r²SCAN+rVV10 predicts that a film of Rh(110) on V3Si(110) has an interface separation energy of 6.85 J m-2, a shortest distance across the interface of 2.31 Å and a work function of Rh minus that of V3Si of 0.65 eV.